Simulation summary

1. an Al vacancy near the interface of Al2O3 on Al0.25Ga0.75N(0001), 6.0 Å into the Al0.25Ga0.75N from interface 1, the Ga face, (0001), of Al0.25Ga0.75N against Al2O3, at a site bonded to 4 N: TASK (remark: one site in one model; one charge is only metastable; the defect moves or rebonds away from this site; the same calculation in HSE06 missed its lab check) Et − Ev (+4/+3), Al0.25Ga0.75N -0.43 eV